Simulation summary

compound, symmetry, system, functional, remark, result
TaPdZn2, P4/mmm, "(110) surface, 8.1 Å film", HSE06, -, calculated E_gap 0.00 eV
BaPdTe, "I4_1md, #109", "(110) surface plane, 11.4 Å film", HSE06, doubtful: it includes the strain energy of another functional's geometry, specific surface energy 0.49 J/m²
LaScPt2Ge2, "P-3m1, #164", "(11-20) surface plane, 8.7 Å film", BEEF-vdW, doubtful: it includes the strain energy of another functional's geometry, specific surface energy 1.36 J/m²
TiNb3C2As2, "P3m1, #156", "(11-20) surface plane, 6.5 Å film", r2SCAN, -, specific surface energy 2.35 J/m²
ZrCoSi, "Pnma, #62", -, r2SCAN, -, electronic DOS in a window of about ±0.4 eV centered on the Fermi energy 0.655 states/eV per atom
Ru4Rh, P-3m1, "(10-10) surface, 9.3 Å film", MACE-MPA-0 (machine-learned potential), -, specific surface energy 2.72 J/m²
Ba2LaZrO6, C2/m, "neutral La-on-Ba antisite, 30-atom cell", r2SCAN, -, electronic DOS in a window of about ±0.4 eV centered on the Fermi energy 0.846 states/eV per atom
Sn3PtS8, "R-3m, #166", "neutral Pt-on-S antisite defect (PtS) (next to 3 Sn), 24-atom cell, from the pure elements", GAM, doubtful: it includes the strain energy of another functional's geometry, defect formation energy 1.16 eV